DFT-PBEsol run on BaGe3Se4 (Pm), neutral Se vacancy (site 4 of 4), 32-atom cell finished: calculated widest gap near the Fermi level = 0.404 eV, calculated gap between filled and empty levels = 0.404 eV
DFT-PBEsol run on SnCa₂S₄ (#40), neutral S-site vacancy (site 3 of 3), 28-atom simulation cell, with respect to the elemental phases finished: defect formation energy = 1.23 eV
DFT-PBEsol run on TiTaW4 (Cmmm), (100) surface, 6.7 Å film finished: work function = 4.79 eV
DFT-HSE06 run on VHf₄N₄ (#87), (1 0 0) facet, 13.8 Å thin film (remark: doubtful: it includes the strain energy of another functional's geometry) finished: surface energy = 2.04 J/m2
DFT-r2SCAN run on SrGa2O4 (Ama2), neutral O interstitial, 42-atom cell finished: net spin moment of the cell = 2 μB, largest spin moment on one atom = 1.336 μB
DFT-HSE06 run on ZrVCuAgGa4 (Pmm2) finished: calculated band gap = 0.00 eV
r2SCAN+SOC run on InIrHf (#189), (101̄0) facet, 22.1 Å thin film finished: density of states within about 0.2 eV of the Fermi level = 0.373 states/eV per atom
DFT-r2SCAN run on Ag₆La₅Sr (#65), (0 1 0) facet, 8.0 Å thin film finished: surface energy = 0.85 J/m2